{"formula": "triclinic Ge16K10Na8O", "sg": "P1, No. 1", "xc": "HSE06", "magnetic moment [Bohr magnetons per atom]": 0.00}
{"formula": "monoclinic CoGe4Ni3", "sg": "Pm, No. 6", "xc": "r2SCAN", "remark": "the magnetic order is undecided", "magnetic moment [Bohr magnetons per atom]": 0.00}
{"formula": "hexagonal Ge3Sc2Ti3", "sg": "P63/mcm, No. 193", "xc": "r2SCAN", "magnetic moment [Bohr magnetons per atom]": 0.00}
{"formula": "monoclinic CuLiNi2O8V2", "sg": "C2/m, No. 12", "xc": "r²SCAN+rVV10", "magnetic moment [Bohr magnetons per atom]": 0.00}
{"formula": "MgSO4", "sg": "C2/m", "xc": "r²SCAN+rVV10", "magnetic moment [Bohr magnetons per atom]": 0.00}
{"formula": "tetragonal O3W", "sg": "P4/ncc, No. 130", "xc": "r2SCAN", "magnetic moment [Bohr magnetons per atom]": 0.00}
{"formula": "monoclinic Ba5Ge4S3", "sg": "P21/m, No. 11", "xc": "r2SCAN", "magnetic moment [Bohr magnetons per atom]": 0.00}
{"formula": "Ba3Ag8", "sg": "Immm", "xc": "r2SCAN", "magnetic moment [Bohr magnetons per atom]": 0.00}